Computed values

Within r²SCAN+rVV10, the FeNi3(111)/Ti(0001) interface is found to have a smallest cross-interface atomic separation of 2.36 Å.

Within r²SCAN+rVV10, the ThN(100)/SrTiO3(100) interface is found to have a smallest cross-interface atomic separation of 2.49 Å and an interface dipole of -1.25 eV.

the PtF4(100)/Si2N2O(100) interface was studied in r²SCAN+rVV10, where its smallest cross-interface atomic separation equals 1.57 Å.

the Ag(111)/GaP(110) interface, fit 3 was studied in r²SCAN+rVV10, where its smallest cross-interface atomic separation equals 2.44 Å and its interface dipole equals -0.380 eV.

Within r²SCAN+rVV10, the Al(100)/CaSnF6(01-12) interface is found to have a smallest cross-interface atomic separation of 1.91 Å and an interface dipole of 1.09 eV.

Within r²SCAN+rVV10, the Re(10-10)/La2Si2O7(001) interface is found to have a smallest cross-interface atomic separation of 2.04 Å and an interface dipole of 1.08 eV.

Within r²SCAN+rVV10, I4/mmm Mn2Au(001) on R-3m MgAl2Se4(0001) is found to have a smallest cross-interface atomic separation of 2.49 Å and an interface dipole of 0.760 eV.

Within r²SCAN+rVV10, the HfW2(111)/KNdTe2(0001) interface is found to have a smallest cross-interface atomic separation of 3.35 Å and an interface dipole of 2.82 eV.